Calculations on MoOCl4(ads) → MoOCl3(ads) + Cl(ads) on Mo(110) at an Al precoverage of 14.3 nm⁻² (1.12 nm² cell) with rev-vdW-DF2 yield a TS Mo···Cl distance (bond cleavage) of 2.65 Å, a TS imaginary mode frequency with a frozen slab (absolute value) of 51 1/cm, a Q_ads^TS (Bader, net) of -3.24 e and a ΔZPE‡ (forward) of 0.00 eV.